| compound | space group | functional | V/N [Å³/atom] |
|---|---|---|---|
| orthorhombic nickel dichromate (NiCr2O7) | No. 63 | r2SCAN+U+rVV10 | 14.8 |
| hexagonal Ni3SnBi2 | No. 194 | r2SCAN | 20.4 |